[r²SCAN on HSE06 geometries] MgO, substitutional Pt on the Mg site, charge -1, spin 1/2, about D4h symmetry, nucleus: Mg with 6 O at 2.09 to 2.13 Å, 2.95 Å from the atom with the most spin, mean of 4 alike (remark: the isotropic part lacks core polarization): isotropic HFCC of magnesium-25 = 0.64 MHz, anisotropic ²⁵Mg hyperfine coupling constant b (A∥ = a + 2b) = -0.14 MHz